Ta$_{2}$CS$_{2}$, nanosheet by HSE -> average DOS within approximately ±0.4 eV of the Fermi level 0.222 states/eV per atom
Rh$_{3}$CaO$_{4}$ (space group #223), neutral missing rhodium atom (VRh), 32 atoms per supercell, pure elements as reference by MACE-MPA-0 (machine-learned potential) -> ΔE$_{f}$ 0.5 eV
CoNi2Sn4 (space group R-3m) by HSE -> formation energy from the elements -0.1 eV/atom
PbAu$_{2}$Yb$_{2}$ (space group #127), arsenic substitutional on lead (AsPb), 1 out of 6 by MACE-MPA-0 (machine-learned potential) -> substitution energy 0.0 eV
NbLi$_{3}$O$_{4}$ (space group #217), hafnium substitutional on niobium (HfNb), 1 out of 4 by r²SCAN -> lattice constant a 8.434 Å, mean dopant–neighbour distance over the 3 closest atoms 1.994 Å, ΔV/V (per-atom volumes) 1.361 %
Co3Si (space group Cmcm), (110) surface, 14.2 Å film by r2SCAN+rVV10 -> average DOS within approximately ±0.2 eV of the Fermi level 0.540 states/eV per atom, DOS spin polarization near E$_{F}$ -31.57 %, largest local spin magnetic moment μ$_{spin}$ 1.921 Bohr magnetons
Heusler GaMnCo$_{2}$, tin substitutional on manganese (SnMn), 1 out of 8 by r²SCAN -> average DOS within approximately ±0.4 eV of the Fermi level 0.749 states/eV per atom, DOS spin polarization near E$_{F}$ 2.51 %, net spin magnetic moment per cell 33.55 Bohr magnetons, largest local spin magnetic moment μ$_{spin}$ 3.168 Bohr magnetons
Ga$_{2}$SeS (space group #160), nanosheet, 2L by rev-vdW-DF2 -> hole effective mass (harmonic mean over directions) 2.893 m0
La$_{8}$GeSe$_{7}$ (space group #139), neutral interstitial hydrogen (H$_{i}$), simulation box of 32 atoms by HISS -> average DOS within approximately ±0.4 eV of the Fermi level 0.401 states/eV per atom
FeNb$_{2}$ (100) surface (space group #140), 6.0 Å thick film by PET-OMat-S (machine-learned potential) -> surface energy 2.3 J/m^2
Al$_{2}$CrNb$_{3}$C$_{2}$ (space group #156), neutral missing aluminum atom (VAl) (12-fold site), simulation box of 32 atoms by r²SCAN -> average outward relaxation of the first-neighbor shell around the defect -0.015 Å, largest host-atom relaxation distance 0.087 Å
V2Se3 (space group Cm), (010) surface, 15.5 Å film by MACE-MPA-0 (machine-learned potential) -> surface energy 0.2 J/m^2
Al$_{3}$Fe$_{4}$Ta (110) surface (space group #123), 8.3 Å thick film by HSE -> E$_{vac}$ − E$_{F}$ 4.6 eV
Pd$_{2}$Ti (001) surface (space group #139), 8.6 Å thick film by r²SCAN -> E$_{vac}$ − E$_{F}$ 4.6 eV
Rb$_{2}$AsOF$_{5}$ (space group #107) by r²SCAN -> formation energy from the elements -2.6 eV/atom
Ga$_{3}$AlS$_{6}$ (space group #8) by LDA (remark: doubtful) -> electron band mass 0.49 m0
In$_{3}$ScY$_{2}$Se$_{6}$ (010) surface (space group #12), 18.0 Å thick film by HSE -> computed minimum vertical band gap 1.432 eV
Mo$_{9}$W$_{2}$ (001) surface (space group #12), 10.9 Å thick film by SOGGA -> E$_{vac}$ − E$_{F}$ 3.8 eV
Cu$_{2}$SrSe$_{2}$ (11$\bar{2}$0) surface (space group #164), 8.2 Å thick film by TASK -> ionization energy 3.4 eV
Bi$_{2}$LaSb$_{2}$ (100) surface (space group #63), 6.7 Å thick film by GGA-PBEsol -> average DOS within approximately ±0.2 eV of the Fermi level 0.440 states/eV per atom
La6Co6Ni6As11P (space group C222) by r²SCAN -> lattice constant a 5.947 Å, b-axis lattice constant 17.86 Å, cell length c 9.399 Å
GaInSc$_{2}$N$_{4}$ (space group #47), carbon substitutional on nitrogen (CN) (next to 2 Ga and 4 Sc), 1 out of 16 by r²SCAN -> substitution energy 4.0 eV
NbVO$_{4}$ (space group #15), lead substitutional on vanadium (Pb$_{V}$), 1 out of 4 by r²SCAN -> net spin magnetic moment per cell 5 Bohr magnetons, largest local spin magnetic moment μ$_{spin}$ 1.561 Bohr magnetons
Fe3Al (space group Immm) by LDA -> average DOS within approximately ±0.4 eV of the Fermi level 1.205 states/eV per atom, DOS spin polarization near E$_{F}$ -2.78 %, largest local spin magnetic moment μ$_{spin}$ 2.177 Bohr magnetons; vs experiment: Fe3Al (ordered bcc, Fm-3m): ordered moment = 2.14 μB (for Fe, Fe site with eight Fe neighbours)
MoCrCN (11$\bar{2}$0) surface (space group #156), 7.0 Å thick film by LDA -> E$_{vac}$ − E$_{F}$ 4.5 eV
WIr3Co2, (110) film, about 8 Å thick (on the ordered crystal's own axes), with Ru for the outermost Co by r²SCAN (remark: doubtful) -> E$_{vac}$ − E$_{F}$ 4.8 eV
Ga4Al6P5Sb5 (space group Cm), As substituting for P (site 4 of 5), 10% As by HSE -> computed widest band gap in the vicinity of the Fermi level 0.612 eV, computed E$_{gap}$ (HOMO-LUMO) 0.612 eV
Pb$_{5}$Se$_{2}$Te$_{3}$ (space group #71) by HSE -> computed widest band gap in the vicinity of the Fermi level 0.911 eV, computed E$_{gap}$ (HOMO-LUMO) 0.911 eV
MgSrGe$_{3}$ (110) surface (space group #63), 8.5 Å thick film by r²SCAN -> computed bandgap 0.0 eV
K$_{4}$HClBr$_{2}$ (space group #10), neutral missing bromine atom (VBr) (site 2 of 2), 32 atoms per supercell, pure elements as reference by r2SCAN+D3(BJ) -> ΔE$_{f}$ 4.8 eV
Al$_{8}$Au (space group #139) by LDA (VWN) -> computed bandgap 0.0 eV
Hg$_{2}$Cd$_{3}$S$_{5}$ (100) surface (space group #44), 8.3 Å thick film by GGA-PBEsol -> computed minimum vertical band gap 1.191 eV